{"compound": "Sc-Cr-W compound ScCr₂W₃", "space_group": "Cm, monoclinic", "method": "PET-OMat-S (machine-learned potential)", "volume [Å^3/atom]": 15}
{"compound": "Au₈Sn₂SiGeSb₄", "space_group": "C2/m, monoclinic", "method": "PET-OMAD-S (machine-learned potential)", "remark": "doubtful: it relaxed to a cell whose proportions differ from the given one's by over 8%", "volume [Å^3/atom]": 21}
{"compound": "Hf-Zn compound Hf₅Zn", "space_group": "P4/mmm, tetragonal", "method": "MACE-MPA-0 (machine-learned potential)", "volume [Å^3/atom]": 21}
{"compound": "Si₄CSn₃", "space_group": "Cm, monoclinic", "method": "GGA-PBEsol", "volume [Å^3/atom]": 20}
{"compound": "Sr3Ga4", "space_group": "Immm", "method": "r²SCAN", "volume [Å^3/atom]": 29}
{"compound": "calcium platinum gallium silicide CaPt₂GaSi", "space_group": "P4/nmm, tetragonal", "method": "GGA-PBEsol", "volume [Å^3/atom]": 18}
{"compound": "SnGe2SiSeS7", "space_group": "P1", "method": "PET-OMat-S (machine-learned potential)", "volume [Å^3/atom]": 27}
{"compound": "magnesium manganese gallium nitride Mg₂MnGaN₄", "space_group": "Pmn2₁, orthorhombic", "method": "PET-OMat-S (machine-learned potential)", "volume [Å^3/atom]": 12}